According to PBEsol, GaAl<sub>2</sub>As<sub>3</sub> [Cm, No. 8] (Cm ordering, 44% unlike pairs) has an energy relative to the Cm order with 39% unlike pairs of 0.190 meV/atom. At the revPBE+D3 level, GaAl<sub>2</sub>N<sub>3</sub> [Cm, No. 8] (Cm ordering, 44% unlike pairs) (remark: doubtful: it includes the strain energy of another functional's geometry) shows an energy relative to the Cm order with 39% unlike pairs of 0.930 meV/atom. At the PBE+D3(BJ) level, ordered InSe<sub>0.5</sub>S<sub>0.5</sub> [Cm, No. 8] (Cm ordering, 50% unlike pairs) shows an energy relative to the Cm order with 39% unlike pairs of -0.917 meV/atom. At the LDA level, ordered In<sub>0.5</sub>Ga<sub>0.5</sub>Sb [Cm, No. 8] (Cm ordering, 56% unlike pairs) shows an energy relative to the Cm order with 39% unlike pairs of -2.746 meV/atom.